{"formula": "β-Si3N4(10-10) with NH2 and NH coverages of 4.5 and 4.5 nm⁻²", "case": "band of the rock of NH2 bonded to Si (the lower in wavenumber of 2 such; one mode per cell) at the reacting site after the step N-H* + Hf(NMe2)4 → N-Hf(NMe2)3* + HNMe2, 1.3 nm² cell", "xc": "PBEsol", "remark": "such values missed their lab check in r2SCAN+rVV10; the product may have lower forms", "harmonic wavenumber [cm-1]": 825}
{"formula": "α-cristobalite SiO2(101) slab bearing 4.9 single silanols (≡Si-OH) per square nanometer of surface", "case": "gain peak (mostly the C-C stretch of CH3 bonded to C; the higher in wavenumber of 2 such) in the infrared difference spectrum (after less before, reacting groups only, field normal to the surface, 20 cm-1 line width) of the step O-H* + Hf(NEt2)4 → O-Hf(NEt2)3* + HNEt2, 1.6 nm² cell", "xc": "r2SCAN+rVV10", "remark": "such values missed their lab check in r2SCAN+rVV10; the product may have lower forms", "harmonic wavenumber [cm-1]": 1064}
{"formula": "clean Ru(0001)", "case": "band of the rock of CH3 bonded to three Ru (the higher in wavenumber of 2 such; one mode per cell) at the reacting site after the step InMe3 → InMe2* + Me*, 1.0 nm² cell", "xc": "rev-vdW-DF2", "remark": "such values missed their lab check in r2SCAN+rVV10; the product may have lower forms", "harmonic wavenumber [cm-1]": 460}
{"formula": "θ_O = 0.5 ML on Mo(110), threefold hollow sites, (2×1)", "case": "band of the antisymmetric N-H stretch of weakly hydrogen-bonded NH2 bonded to two Mo (one mode per cell) at the reacting site after the step NH3 → NH2* + H* (NH3 dissociates at a bond to H), 1.1 nm² cell", "xc": "rev-vdW-DF2", "remark": "such values missed their lab check in r2SCAN+rVV10; the product may have lower forms", "harmonic wavenumber [cm-1]": 3365}
{"formula": "ZnTe", "sg": "F-43m", "case": "Al on Zn's site next to a vacancy of Te, charge +1, Cs symmetry, local vibrational mode: the 4th highest of 4, mostly of atoms other than the defect's Al, in a phonon gap", "xc": "r2SCAN", "remark": "its lab check passed, but had no case like this; the structure may be metastable in r2SCAN", "harmonic wavenumber [cm-1]": 146}
{"formula": "GaN(10-10), clean surface", "case": "band of the antisymmetric N-C stretch of CH3 bonded to N (one mode per cell) at the reacting site after the step SiMe3(NMe2) → SiMe3* + NMe2*, 1.0 nm² cell", "xc": "r2SCAN+rVV10", "remark": "the product may have lower forms", "harmonic wavenumber [cm-1]": 1179, "harmonic wavenumber with D in place of H [cm-1]": 1175}
{"formula": "monoclinic ZrO2", "sg": "P21/c", "case": "Al on Zr's site next to Si on Zr's site, charge -1, C1 symmetry, local vibrational mode: the 2nd highest of 3", "xc": "RPBE at r2SCAN's lattice", "remark": "its lab check passed, but had no case like this", "harmonic wavenumber (72-site cell, one k-point) [cm-1]": 853}
{"formula": "Si(100)-(2×1):H with one H bonded to each Si of every dimer", "case": "band of the skeletal bend at CH bonded to two C and Ru (mixed with the antisymmetric Ru-C stretch of CH bonded to two C and Ru; the lower in wavenumber of 2 such; one mode per cell) at the reacting site after the step Si-H* + Ru(EtCp)(dmpd) → Si-Ru(EtCp)* + Hdmpd (dmpd = 2,4-dimethylpentadienyl), 1.2 nm² cell", "xc": "rev-vdW-DF2", "remark": "the product may have lower forms", "harmonic wavenumber [cm-1]": 552}
{"formula": "otherwise Cl-passivated Ge(001)-(2×1) surface", "case": "band of the rock of SiH3 bonded to Ge (2 modes per cell) at the reacting site after the step SiH4(g) → SiH3* + H* (at the two atoms of one dimer (bare Ge and bare Ge)), 2.6 nm² cell", "xc": "rev-vdW-DF2", "remark": "the product may have lower forms", "harmonic wavenumber (intensity-weighted mean) [cm-1]": 487}
{"formula": "bare h-La2O3(0001)", "case": "band of the antisymmetric C-H stretch of CH3 bonded to N (the higher in wavenumber of 2 such; one mode per cell) at the reacting site after the step SiMe3(NMe2) → SiMe3* + NMe2*, 1.2 nm² cell", "xc": "PBEsol", "remark": "such values missed their lab check in r2SCAN+rVV10; the product may have lower forms", "harmonic wavenumber [cm-1]": 2935}
{"formula": "amorphous InGaZnO4 with 6.9 OH/nm²", "case": "band of the bend of OH bonded to Al and In (the higher in wavenumber of 2 such; one mode per cell) at the reacting site after the step O-AlCl2* + H2O → O-AlCl(OH)* + HCl (earlier: AlCl3 monomer binds at O-H and loses Cl as HCl), 1.2 nm² cell", "xc": "r2SCAN+rVV10", "remark": "such values missed their lab check in r2SCAN+rVV10; one small patch, and a learned potential made the glass; noisy force constants; the product may have lower forms", "harmonic wavenumber [cm-1]": 1141, "harmonic wavenumber with D in place of H [cm-1]": 836}
{"formula": "4H-SiC", "case": "Be-for-Si substitution, 4H polytype, charge 0, C1 symmetry, local vibrational mode: the highest of 2, mainly a stretch of C-Be, in a phonon gap", "xc": "r2SCAN", "remark": "its lab check passed, but had no case like this; the ground state's spin is unsure", "harmonic wavenumber [cm-1]": 720, "harmonic wavenumber (¹³C in place of ¹²C at a C 1.78 Å from the defect's Be) [cm-1]": 704}
{"formula": "hydroxylated monoclinic HfO2(-111), with 2.3 terminal OH and 2.3 bridging OH per nm²", "case": "band of the Mo-O stretch of O bonded to three Hf and Mo (mixed with the symmetric Mo-F stretch of F bonded to Hf and Mo; one mode per cell) at the reacting site after the step O-H* + MoF6 → O-MoF5* + HF, 1.3 nm² cell", "xc": "PBEsol", "remark": "such values missed their lab check in r2SCAN+rVV10; other bonds also changed, which the equation doesn't show; the product may have lower forms", "harmonic wavenumber [cm-1]": 553}
{"formula": "w-AlN", "case": "complex of a B-for-Al substitution and a Si-for-Al substitution, charge +1, C1 symmetry, local vibrational mode: the highest of 4", "xc": "HSE06 at r2SCAN's lattice", "remark": "may lie within the host's longitudinal optical band", "harmonic wavenumber [cm-1]": 951}